Formula  Case  Method  Remark  Result
gaseous B(NMe3)  name: (trimethylamine)boron  binary-encounter-Bethe (BEB) theory on Hartree-Fock orbitals with an ωB97M-V threshold  this method missed its lab check  maximum total EI cross section 13.4 Å²
gaseous InMe(OSiMe3)  name: methyl(trimethylsiloxo)indium  binary-encounter-Bethe (BEB) theory on Hartree-Fock orbitals with an ωB97M-V threshold  this method missed its lab check  maximum total EI cross section 20.2 Å²
gaseous SnMe3(tBu)  name: (tert-butyl)trimethyltin  binary-encounter-Bethe (BEB) theory on Hartree-Fock orbitals with an ωB97M-V threshold  this method missed its lab check  maximum total EI cross section 23.6 Å²
gaseous Ru(EtCp)Me  name: (ethylcyclopentadienyl)(methyl)ruthenium  binary-encounter-Bethe (BEB) theory on G0W0 levels//ωB97X-D3(BJ)  not checked against measurements  maximum total EI cross section 29.6 Å²; electron ionization (EI) cross-section peak energy 70 eV